r2SCAN+rVV10 predicts that ThTe3 (P21/m) (at 600 K) has a lattice thermal conductivity (k$_L$) of 0.85 W/mK, a k$_L$ (no isotope scattering) of 0.85 W/mK, a lattice thermal conductivity at a crystallite size of 100 nm of 0.68 W/mK, a lattice thermal diffusivity (D$_{lat}$) of 0.74 mm²/s, an isochoric volumetric heat capacity of 1.15 MJ/(m³ K) and a mode-heat-capacity-weighted average anharmonic linewidth as a percentage of frequency of 4.2.
r2SCAN+U gives fairfieldite (Ca$_2$Mn(PO$_4$)$_2$·2H$_2$O) a mean phonon frequency ⟨ω⟩ for Ca atoms of 211 cm-1, a mean phonon frequency ⟨ω⟩ for Mn atoms of 180 cm-1, a mean phonon frequency ⟨ω⟩ for H atoms of 1680 cm-1, a mean phonon frequency ⟨ω⟩ for P atoms of 637 cm-1 and a mean phonon frequency ⟨ω⟩ for O atoms of 485 cm-1.
DFT (r2SCAN) gives Zn2AlO2N (Cmc21) (remark: signs depend on the cell's orientation) a piezoelectric stress coefficient e$_{15}$ of 0.42 C/m², a piezoelectric stress coefficient e$_{24}$ of 0.39 C/m², a piezoelectric stress coefficient e$_{31}$ of 0.75 C/m², a piezoelectric stress coefficient e$_{32}$ of 0.68 C/m² and a piezoelectric stress coefficient e$_{33}$ of -0.86 C/m².
DFT (r2SCAN) gives monoclinic Sr$_2$ZnSbN (P2$_1$/m, monoclinic) a thermal expansion contribution to the band gap temperature coefficient at room temperature of 0.05 meV/K, a thermal-expansion term of the zero-point band-gap renormalisation of 4 meV and a thermal expansion contribution to the band gap renormalization at room temperature (including zero-point expansion) of 15 meV.
DFT (r2SCAN) predicts that Mo8P5 (Pm) has a Mo–P nearest-neighbor distance of 2.35 Å.
DFT (r2SCAN) predicts that orthorhombic MgB$_2$C$_2$ (Pnnm, orthorhombic) has a band center of the strongest IR absorption of 1160 cm-1, an infrared intensity I$_{IR}$ of the strongest IR-active phonon of 2271 km/mol, a total IR intensity of 5640 km/mol and a highest infrared-active longitudinal optical mode frequency of 1275 cm-1.
HSE06+SOC predicts that CB electrons in tetragonal Sr$_2$AlO$_3$F (P4/nmm, tetragonal) has a peak thermoelectric power factor per relaxation time at 600 K for a thermopower magnitude of 100 μV/K or more of 7.5 ×10¹⁰ W/(m K² s) and a peak thermoelectric power factor per relaxation time at 900 K for a thermopower magnitude of 100 μV/K or more of 15 ×10¹⁰ W/(m K² s).
r2SCAN+rVV10 gives trigonal Ca$_2$GeBr$_6$ (P$\bar{3}$1m, trigonal) (calculated at 300 K) a size of cubic forces relative to harmonic forces in per cent for classical thermal motion of 25, a percentage contribution of four-phonon processes to the scattering of heat-carrying phonons of 14 and a percentage contribution of tunneling to thermal conductivity of 12.
r2SCAN+SOC predicts that CB electrons in monoclinic YBiO$_4$ (C2/c, monoclinic) has a Seebeck coefficient S at T = 900 K and doping concentration 1e+18 cm⁻³ of -518 uV/K, a Seebeck coefficient S at T = 900 K and doping concentration 1e+19 cm⁻³ of -324 uV/K and a Seebeck coefficient S at T = 900 K and doping concentration 1e+20 cm⁻³ of -148 uV/K.
DFT (r2SCAN) predicts that rhombohedral Y$_3$Ag$_2$Al$_7$ (R$\bar{3}$m, rhombohedral) has an intraband plasma frequency Ω$_p$ of 3.6 eV, a root-mean-square Fermi velocity of 0.53 ×10⁶ m/s, a logarithmic average phonon frequency ω$_{log}$ of 20 meV, an Allen–Dynes root-mean-square phonon frequency ω$_2$ of 24 meV, a product λ⟨ω²⟩ of electron-phonon coupling strength and mean-square phonon energy of 140 meV² and a median phonon energy weighted by α²F(ω)/ω of 20 meV.
DFT (r2SCAN) gives monoclinic KH$_2$PO$_3$S (Cm, monoclinic) a vibrational contribution to the free energy at 50 K of 127 meV/atom, a vibrational contribution to the free energy at 100 K of 125 meV/atom, a vibrational contribution to the free energy at 200 K of 115 meV/atom, a vibrational contribution to the free energy at 298 K of 99 meV/atom, a vibrational contribution to the free energy at 600 K of 21 meV/atom and a vibrational contribution to the free energy at 1000 K of -129 meV/atom.
DFT (r2SCAN) predicts that hexagonal Ca$_2$NI (P6$_3$/mmc, hexagonal) has a static k value of 14.
HSE06+SOC predicts that CB electrons in monoclinic OsPS (P2$_1$/c, monoclinic) has a Seebeck coefficient S at T = 600 K and doping concentration 1e+18 cm⁻³ of -666 uV/K, a Seebeck coefficient S at T = 600 K and doping concentration 1e+19 cm⁻³ of -468 uV/K, a Seebeck coefficient S at T = 600 K and doping concentration 1e+20 cm⁻³ of -279 uV/K and a Seebeck coefficient S at T = 600 K and doping concentration 1e+21 cm⁻³ of -127 uV/K.
HSE06+SOC predicts that hole-type charge carriers in trigonal MgZnSeS (P3m1, trigonal) has a peak thermoelectric power factor per relaxation time at 600 K for a thermopower magnitude of 100 μV/K or more of 16 ×10¹⁰ W/(m K² s).
r2SCAN+U and HSE06 gives rhombohedral Ni$_2$InSbO$_6$ (R3, rhombohedral) a maximum longitudinal piezoelectric modulus e of 0.51 C/m², a maximum longitudinal piezoelectric strain coefficient of 2.6 pC/N, a highest shear-mode piezoelectric charge coefficient of 4.6 pC/N, a magnitude of d$_h$ of 1.1 pC/N, a largest longitudinal piezoelectric voltage constant of 27.6 mV m/N and a largest electromechanical coupling k_t² of 0.9 %.
r2SCAN+rVV10 predicts that cubic Gd$_3$Au$_3$Bi$_4$ (I$\bar{4}$3d, cubic) (calculated at 600 K) has a wavenumber below which modes carry 50% of the heat in a polycrystal with 100 nm grains of 26 cm-1 and a wavenumber below which modes carry 90% of the heat in a polycrystal with 100 nm grains of 73 cm-1.